First-principles data

| compound | space group | system | method | result |
|---|---|---|---|---|
| tetragonal PdIr$_{4}$V$_{5}$ | P4/mmm | - | DFT (LDA) | density of states within about 0.2 eV of the Fermi energy 1.094 states/eV per atom |
| orthorhombic Cu$_{3}$FeTa$_{4}$ | Pmmm | on the lattice of Hf4FeCu3 | DFT (r2SCAN) | density of states within about 0.2 eV of the Fermi energy 0.711 states/eV per atom; degree of spin polarisation around E$_{F}$ 33.80 %; maximum local spin moment 1.993 μB |
| half-Heusler ErNiSb | F-43m | - | DFT (r2SCAN) | density of states within about 0.2 eV of the Fermi energy 2.091 states/eV per atom; average Fermi velocity 0.193 10⁵ m/s; degree of spin polarisation around E$_{F}$ -98.86 %; maximum local spin moment 2.880 μB |
| rhombohedral barium bismuthate | R$\bar{3}$ | +1.2% shear strain between [0001] and [11-20] | DFT-PBEsol | density of states within about 0.2 eV of the Fermi energy 0.055 states/eV per atom; shear stress τ 0.274 GPa |
| tetragonal ZnFe$_{6}$Ge | P4/mmm | - | DFT (r2SCAN) | density of states within about 0.2 eV of the Fermi energy 0.417 states/eV per atom; degree of spin polarisation around E$_{F}$ -43.45 %; maximum local spin moment 2.654 μB |
| tetragonal Sn$_{2}$Au$_{2}$Y | P4/nmm | on the lattice of YCu2Sn2 | HSEsol | density of states within about 0.2 eV of the Fermi energy 0.277 states/eV per atom |
| Pd6CuAl2 | Fmmm | - | r²SCAN+rVV10 | density of states within about 0.2 eV of the Fermi energy 0.317 states/eV per atom |
| InZnNi₆ | P6̄m2, no. 187 | in the ferromagnetic phase | DFT-PBEsol | density of states within about 0.2 eV of the Fermi energy 1.147 states/eV per atom; degree of spin polarisation around E$_{F}$ -52.61 %; maximum local spin moment 0.301 μB |